Computed values

r2SCAN predicts that LiMnWCl6 (P312) (remark: the magnetic order is undecided) has a magnetic moment of 0.00 μB/atom. r2SCAN+rVV10 predicts that Ba2CuF6 (Cmce) has a heat of formation of -3.48 eV/atom.